## tetragonal SrZn$_2$SnGe (space group I4mm)
r2SCAN meta-GGA results
electronic density of states near the Fermi level (within about 0.2 eV): 0.219 states/eV per atom
intraband plasma frequency ω$_p$ (isotropic average): 3.739 eV
ab-plane unscreened plasma frequency: 4.107 eV
intraband plasma frequency ω$_p$ (E ∥ c): 2.864 eV
direction-averaged resistivity scaling figure of merit (ρ$_{0λ}$): 28.59 10⁻¹⁶ Ω m²
resistivity–mean free path product in the basal plane: 24.94 10⁻¹⁶ Ω m²

## tetragonal YbCo$_2$Ge$_2$ (space group I4/mmm)
r2SCAN meta-GGA results
a-axis lattice constant: 3.911 Å
c lattice constant: 10.12 Å
calculated density: 9.355 g cm⁻³
mean distance to the closest neighbouring atom: 2.457 Å
average distance between Yb and its 16 nearest neighbours: 3.129 Å

## orthorhombic Ti$_3$VSi$_4$ (space group Pmmm)
DFT (PBEsol) results
electronic density of states near the Fermi level (within about 0.2 eV): 0.627 states/eV per atom

## MoPt (space group P-6m2)
optB88-vdW results
remark: without LO-TO splitting
ω$_{max}$(Γ): 207 1/cm

## OsRu3Se8 (space group R-3)
DFT-LDA results
remark: doubtful: it includes the strain energy of another functional's geometry
heat of formation: -0.4 eV/atom

## InGa5P5Sb (space group P3m1)
DFT-LDA results
heat of formation: -0.3 eV/atom

## trigonal Cs$_2$LiAlF$_6$ (space group P$\bar{3}$m1)
r2SCAN meta-GGA results
remark: without LO-TO splitting
ω$_{max}$(Γ): 685 1/cm

## cubic double perovskite Cs$_2$KInCl$_6$
r2SCAN0 results
V/N: 33 A^3/atom

## tetragonal TiAuSi$_2$ (space group P4/mmm)
DFT (PBEsol) results
remark: doubtful: the cell is unstable against strain in DFT
C$_{11}$: 145.5 GPa
C$_{12}$: 185.4 GPa
C$_{13}$: 113.1 GPa
C$_{33}$: 225.9 GPa
C$_{44}$: 40.47 GPa

## rhombohedral ordered Ge$_{0.375}$Si$_{0.625}$ (space group R3m)
HSE06 hybrid DFT results
remark: without LO-TO splitting
ω$_{max}$(Γ): 503 1/cm

## ZrMoSe3Te (space group P3m1), -1% biaxial strain in the (0001) plane
r2SCAN+rVV10 results
V/N: 24 A^3/atom

## monoclinic Hf$_2$SnSSe$_5$ (space group Cm), uniaxial strain ∥ [010]: +2%
vdW-DF2 results
remark: without LO-TO splitting
ω$_{max}$(Γ): 282 1/cm

## monoclinic InAl$_3$P$_2$Sb$_2$ (space group Cm), (001)-plane biaxial strain: +1%
DFT (PBEsol) results
remark: without LO-TO splitting
ω$_{max}$(Γ): 416 1/cm

## YTeH (space group P-6m2)
PBEsol on HSE06 bands + spin-orbit coupling results
electron mobility (directional average, 300 K): 161.6 cm²/(V s)
ab-plane electron mobility μ$_e$ at T = 300 K: 176.9 cm²/(V s)
electron mobility μ$_e$ in the c direction at 300 K: 130.9 cm²/(V s)
electron mobility μ$_e$ in the loading direction at T = 300 K: 130.9 cm²/(V s)
mean electron mobility transverse to the applied stress at 300 K: 176.9 cm²/(V s)
μ$_h$ (300 K, directional average): 539.6 cm²/(V s)

## orthorhombic CoGe$_4$ (space group Ccce)
HSE06 hybrid DFT results
V/N: 16 A^3/atom

## CsIrS₂ (space group P3̄m1)
r2SCAN+SOC results
V/N: 23 A^3/atom